{"formula": "gaseous MoCl4(OMe)⁻", "case": "anion of: tetrachloro(methoxo)molybdenum", "xc": "ωB97M-V//ωB97X-D3(BJ)", "multiplicity of the electronic ground state": 3}
{"formula": "gaseous MoCpCl(CO)⁺", "case": "cation of: carbonylchloro(cyclopentadienyl)molybdenum", "xc": "ωB97M-V//ωB97X-D3(BJ)", "remark": "a ground state's spin is unsure", "multiplicity of the electronic ground state": 2}
{"formula": "gaseous RuO2H⁻", "case": "anion of: hydridodioxoruthenium", "xc": "ωB97M-V//ωB97X-D3(BJ)", "multiplicity of the electronic ground state": 1}
{"formula": "gaseous NiCp", "case": "name: (cyclopentadienyl)nickel", "xc": "ωB97M-V//ωB97X-D3(BJ)", "multiplicity of the electronic ground state": 2}
{"formula": "gaseous RhO(acac)", "case": "acac: acetylacetonate", "xc": "ωB97M-V//ωB97X-D3(BJ)", "ground-state spin multiplicity (2S+1)": 3}
{"formula": "gaseous MoF3⁺", "case": "cation of: molybdenum trifluoride", "xc": "ωB97M-V//ωB97X-D3(BJ)", "multiplicity of the electronic ground state": 3}
{"formula": "gaseous W(O)H2", "case": "name: dihydridooxotungsten", "xc": "ωB97M-V//ωB97X-D3(BJ)", "multiplicity of the electronic ground state": 3}
{"formula": "gaseous MnBr2⁻", "case": "anion of: manganese dibromide", "xc": "ωB97M-V//ωB97X-D3(BJ)", "multiplicity of the electronic ground state": 5}
{"formula": "gaseous Co(NH2)(CO)2", "xc": "ωB97M-V//ωB97X-D3(BJ)", "remark": "a ground state's spin is unsure", "ground-state spin multiplicity (2S+1)": 3}
{"formula": "gaseous [V(CF3)4]2", "xc": "ωB97M-V//PBE0-D3(BJ)", "remark": "a ground state's spin is unsure", "ground-state spin multiplicity (2S+1)": 3}
{"formula": "gaseous ZrBr", "case": "name: zirconium monobromide", "xc": "ωB97M-V//ωB97X-D3(BJ)", "remark": "a ground state's spin is unsure", "multiplicity of the electronic ground state": 4}
{"formula": "gaseous Ir(SiH3)(CO)2⁺", "case": "cation of: dicarbonyl(silyl)iridium", "xc": "ωB97M-V//ωB97X-D3(BJ)", "multiplicity of the electronic ground state": 2}
{"formula": "gaseous PtO2⁺", "case": "cation of: platinum dioxide", "xc": "ωB97M-V//ωB97X-D3(BJ)", "remark": "spin-contaminated", "multiplicity of the electronic ground state": 2}
{"formula": "gaseous CoCl2(PH3)", "case": "name: dichloro(phosphine)cobalt", "xc": "ωB97M-V//ωB97X-D3(BJ)", "multiplicity of the electronic ground state": 4}
{"formula": "gaseous Al(OH2)", "case": "name: aquaaluminium", "xc": "ωB97M-V//ωB97X-D3(BJ)", "remark": "a structure keeps a stray imaginary mode; the neutral has a lower form", "multiplicity of the electronic ground state": 2}
{"formula": "gaseous [V(NEtMe)4]2", "xc": "ωB97M-V//PBE0-D3(BJ)", "remark": "spin-contaminated; a ground state's spin is unsure", "ground-state spin multiplicity (2S+1)": 1}